rev-vdW-DF2 gives Cl–H bond cleavage (HCl* → Cl* + H*) on the N-covered (9.7 atoms/nm²) Si termination of tetragonal MoSi2(112) (A = 1.24 nm²) (remark: not checked against measurements; the surface itself rearranges; an adsorbed state may be short-lived; only a state on top of the layer, and a chemisorbed one may have been missed; the layer rearranges into a lower form than its reference; the layer has a lower arrangement that the search missed; may include a further rebuilding of the surface) a ΔrE for separately adsorbed species of -2.15 eV. RPBE-D3//r2SCAN+rVV10 gives WF6 on suspended monolayer hexagonal BN (not dissociated, surface concentration 0.74E14 cm-2) (remark: not checked against measurements) an energy of adsorption, negative when adsorption is favorable of -0.25 eV. PBEsol gives the fcc Cu(111) / 4 atomic planes of bcc Mo(110) / fcc Cu(111) junction (listed from the bottom up, matched at 10:8:10 surface cells, strained by up to 1.1%, each crystal's close-packed rows turned from the last one's by 6° then 6°, the two leads aligned) (remark: the same calculation in r2SCAN missed its lab check; an idealized interface) a Dupré work of adhesion of the Mo/upper Cu interface of 3.83 J/m2. r2SCAN on r2SCAN+rVV10 geometries predicts that a C atom (in C4H10Ga; bonded to 2 H, C and Ga) of reacted GaEt3 (split into C4H10Ga (on Si and Ti) and C2H5 (on Si and Ti)) on clean C54 TiSi2(001) surface (coverage = 0.64/nm2) (remark: the thin slab distorts; the surface is metastable, as it has a lower form; other products may be lower) has a ground-state q_Bader(C) of -0.27 e, a C Bader charge (core-hole state, incl. hole charge) of -1.16 e and a number of electrons gained by the adsorbate on core-hole formation from Bader analysis, which overestimates the charge transfer of 0.62. r2SCAN+rVV10 gives the band of the Si-H stretch of SiH bonded to three N (9 modes per cell) on β-Si3N4(0001) with 6.0 Si-H and 6.0 NH per nm² (1.5 nm² cell) (remark: not checked against measurements) an IR intensity per cell from the dynamic dipole normal to the surface of 310 km/mol. r2SCAN+rVV10 gives the reaction H2S(g) → S(surface) + H2(g) on S-covered Cu(111) at a coverage of 13.7 S atoms/nm², starting from the clean surface (cell area 0.66 nm²) (remark: this method missed its lab check; a rebuilt layer, which a real surface needn't reach) an average ΔE of reaction over the coverage range from zero to the present coverage of -0.82 eV. r2SCAN on HSE06 geometries predicts that In on Al's site in alpha-Al2O3 in R-3c (charge +1, spin 1/2, about C1 symmetry, nucleus: Al with 6 O at 1.85 to 1.97 Å, 3.33 Å from the atom with the most spin) has a spin density integrated over the atom's Voronoi cell of -0.002 electrons. transition-state theory on rev-vdW-DF2//r2SCAN+rVV10 gives tricarbonyl(1,3-cyclohexadiene)ruthenium adsorbed on a full inhibitor layer of (dimethylamino)trimethylsilane (bound by SiMe3(NMe2) → SiC5H14N* + ½ H2; 1.9 per nm²), less one molecule per cell, on clean ruthenium (0001) surface (supercell area of 1.57 nm²) (remark: not checked against measurements; the inhibitors move aside, over an unknown barrier; with estimated vibrations) an Arrhenius desorption activation energy of the intact molecule at 250 °C of 3.38 eV, a log10 of the first-order rate constant for molecular desorption in s⁻¹ at 150 °C of -19.4, a log10 of the first-order rate constant for molecular desorption in s⁻¹ at 250 °C of -11.7 and a log10 of the first-order rate constant for molecular desorption in s⁻¹ at 350 °C of -6.5.